Simulation summary

Q: What does r²SCAN on HSE06 geometries give for the Be_{Si}-Sc_{Si} associate in 4H-SiC [No. 186] (4H polytype, charge -2, spin 1/2, on the hexagonal site of Si and the quasi-cubic site of Si, about Cs symmetry, nucleus: Sc with 5 C at 2.10 to 2.79 Å, part of the defect, 2.11 Å from the atom with the most spin) (remark: transition-metal guests' couplings missed their lab check)?
A: The isotropic ⁴⁵Sc hyperfine coupling a is 107 MHz and the axial ⁴⁵Sc hyperfine coupling b (A∥ = a + 2b) is 31.9 MHz.

Q: What does r²SCAN on HSE06 geometries give for the Sc_{Al}-Zr_{Al} associate in AlN (charge -1, spin 1, about Cs symmetry, nucleus: Sc with 4 N at 2.07 to 2.13 Å, part of the defect, 2.79 Å from the atom with the most spin) (remark: transition-metal guests' couplings missed their lab check; the orbital term is left out, and may be large)?
A: The isotropic ⁴⁵Sc hyperfine coupling a is 15.6 MHz and the axial ⁴⁵Sc hyperfine coupling b (A∥ = a + 2b) is 7.44 MHz.